formula, system, method, remark, "barrier to permeation (highest point of the easiest path through the glass, relative to the free gas) [eV]", "barrier to diffusion (highest point of the easiest path through the glass, relative to the lowest site) [eV]"
amorphous SiO2, "one NH3 molecule, at one cell's bottleneck, in a ring of 9 Si and 9 O atoms, centred 1.99 Å from the nearest atom of the undisturbed glass, closest contact H to O 2.14 Å", r2SCAN on r2SCAN+rVV10 geometries, not checked against measurements; a learned potential made the glass; a lower path may be missing, 0.38, 0.79